First-principles data

With RPBE ΔSCF on r2SCAN+rVV10 geometries, we obtain for a surface Ir atom (bonded to 9 Ir, and to C of the adsorbate; 0.2 Å above the adsorbate-free surface's top heavy atom; one of 2 alike) beside the adsorbed product of the step W(CO)5* → W(CO)4* + CO* (earlier: W(CO)6 dissociates at its bond to CO) on Ir(111) (clean surface) (coverage 0.98 per nm²) (remark: its lab check passed, but had no case like this; the product may have lower forms) a core-level Ir 4f7/2 binding energy (from the Fermi level, calibrated to one measured line) of 61.06 eV and a core-level Ir 4f7/2 binding-energy shift (relative to the substrate's own line) of 0.25 eV.